Computed values

We ran DFT (LDA) on wurtzite CdS (space group P6_3mc, No. 186) and found that its conduction-band effective mass is 0.10 m0. Experiment gives it an electron mass of 0.21 m_e (average weighted mass). When ScGaAl2O6 (space group Cm) is calculated with DFT (PBE), the conduction-band effective mass is 0.40 m0.